A (311)-oriented surface of V2Nb (Fd-3m, No. 227) was studied in r²SCAN, where its work function equals 3.9 eV.